Simulation summary

When an O atom (bonded to 3 In and 1 Zn; 3.23 Å from the defect) at an O vacancy (charge 0; the missing O was bonded to 2 In and 2 Zn; nearest metals Zn at 1.7 Å, In at 1.8 Å, In at 2.1 Å, Zn at 2.9 Å and Zn at 3.5 Å) in amorphous ternary oxide containing indium and zinc in a mole ratio of 1 to 2 is calculated with r²SCAN (remark: such values missed their lab check; a learned potential made the glass; it may ionize in a larger cell; the sign means little, as η is near 1), the quadrupole coupling C_Q of ¹⁷O is -2.38 MHz and the field-gradient asymmetry η is 0.99.
When the reactant complex of the gas-phase oxidative addition PtCl2(CO)2 + CH3OH → PtH(CH3O)Cl2(CO)2 (singlet) is calculated with ωB97M-V//ωB97X-D3(BJ) (remark: not checked against measurements), the enthalpy at 298 K relative to the separated reactants is -26.2 kJ/mol.
We ran r2SCAN+rVV10 on a shorted capacitor of polar (Pca21) Hf0.5Zr0.5O2 (001) between IrAl(110) electrodes (8 cation planes thick, ordered alloy, CsCl-type IrAl strained to fit the film, abrupt single-domain model, polarization counted from cubic fluorite, polarized from bottom to top, with one O vacancy in the outermost layer at the top interface, one per 79 Å², neutral cell, planes counted from the interface that the polarization points away from) (remark: not checked against measurements) and found that its out-of-plane polar cation-anion offset in cation plane 2 is 0.27 Å, its out-of-plane polar cation-anion offset in cation plane 3 is 0.29 Å, its out-of-plane polar cation-anion offset in cation plane 4 is 0.29 Å, its out-of-plane polar cation-anion offset in cation plane 5 is 0.30 Å, its out-of-plane polar cation-anion offset in cation plane 6 is 0.30 Å and its out-of-plane polar cation-anion offset in cation plane 7 is 0.31 Å.
We ran optB88-vdW//rev-vdW-DF2 on (CH3)3CNH2* on Si-terminated t-WSi2(112) (remark: the same calculation in rev-vdW-DF2 missed its lab check on binding energies) and found that its harmonic free energy of adsorption at 10 Pa (200 °C) is -0.10 eV, its harmonic free energy of adsorption at 10 Pa (300 °C) is 0.16 eV and its harmonic free energy of adsorption at 10 Pa (400 °C) is 0.42 eV.
When individual Fe atom on a substrate-free, vacancy-free h-BN single layer is calculated with HSE06+rVV10 on r2SCAN+rVV10 geometries (remark: the same calculation in r2SCAN+rVV10 missed its lab check), the binding energy (at its deepest site, against the free atom, positive if bound) is -0.01 eV and the energy relative to the free atom (at the transition state for passing through) is 6.06 eV.
We ran DLPNO-CCSD(T)/CBS//B3LYP-D4 plus ωB97M-V/SMD solvation on the Si–C bond-breaking reaction between H2O and the organosilicate low-k model compound Si(OH)F2-CH3 in the aqueous phase (3 further explicit waters, in pure water, associative path) (remark: this method missed its lab check) and found that its Gibbs energy of the reactant complex relative to the separated reactants (25 °C) is 19.2 kJ/mol, its Gibbs energy of the first transition state relative to the separated reactants (Si-O forms, 25 °C) is 45.0 kJ/mol, its Gibbs energy of the intermediate relative to the separated reactants (adduct, 25 °C) is 44.0 kJ/mol, its Gibbs energy of the second transition state relative to the separated reactants (Si-C breaks and 2 H transfers, 25 °C) is 177.2 kJ/mol and its Gibbs energy of the product complex relative to the separated reactants (25 °C) is -75.1 kJ/mol.
We ran HSE06 ΔSCF on r2SCAN+rVV10 geometries on a surface Al atom (bonded to 3 O, and to Cl of the adsorbate; 0.2 Å below the adsorbate-free surface's top heavy atom) beside reacted SiCl4 (split into Cl2Si (on O) and 2 × Cl (on Al)) on bare a-Al2O3 (coverage 0.90 per nm²) (remark: its lab check passed, but had no case like this; one small patch, and a learned potential made the glass; its calibration, in a metal, may not carry over; other products may be lower) and found that its core-level Al 2p3/2 binding energy (from the vacuum level of the adsorbate-free surface, calibrated to one measured line) is 80.60 eV.
We ran LAK on r2SCAN geometries on an In atom (bonded to 6 O; 3.41 Å from the defect) at an O vacancy (charge 0; the missing O was bonded to 1 In, 1 Ga and 2 Zn; nearest metals Zn at 1.7 Å, Zn at 1.7 Å, Ga at 1.7 Å, In at 2.4 Å and In at 3.4 Å) in amorphous InGaZnO4 (cooled at 270 K/ps) (remark: such values missed their lab check, which had only other elements; a learned potential made the glass; includes a lasting rearrangement of the glass) and found that its quadrupole coupling C_Q of ¹¹⁵In is -197 MHz.
We ran GGA-PBEsol on polar orthorhombic (Pca21) HfO2 with Ba on 9.38% of the cation sites and compensating vacancies on 4.69% of the O sites (stress-free, one quasi-random Hf29Ba3O61 cell) (remark: not checked against measurements; a more distorted form of the stress-free polar phase is lower) and found that its lattice constant a is 5.275 Å, its lattice constant b is 5.053 Å and its lattice constant c is 5.133 Å.
We ran HSE on interstitial Zn in wurtzite BeO [P63mc] (remark: a lower state may be missing; a charge may not be stable; the host's gap may be too narrow; this method missed its lab check) and found that its transition level above valence band (-2/-3) is 8.67 eV, its transition level below conduction band (-2/-3) is 0.90 eV, its transition level above valence band (-3/-4) is 8.85 eV and its transition level below conduction band (-3/-4) is 0.71 eV.
We ran GGA-PBEsol on Si substituting for Ir at the Σ3 (111)[1-10] symmetric tilt grain boundary in IrAl with the CsCl structure (one solute atom per 0.62 nm²) (remark: not checked against measurements; the fracture surfaces are metastable) and found that its Rice-Wang change in the work of separation per solute atom (negative if embrittling) (solute at its most stable site on either fracture surface) is -1.94 eV.
We ran rev-vdW-DF2 on the reaction Ru(CH3C(O)CHC(CH2)O)(acac)2* → Ru(acac)2* + CH3C(O)CHC(CH2)O* on Ru(0001) (acac: acetylacetonate) (remark: close to its periodic image, so may depend on the cell's size; the barrier may be too low, as DFT didn't follow the whole path) and found that its Ru-O distance in the transition state (breaking bond) is 2.77 Å, its magnitude of the transition state's imaginary frequency (rigid slab) is 55 cm-1, its net Bader charge on the adsorbate in the transition state is -2.06 e and its zero-point correction to the forward barrier is -0.02 eV.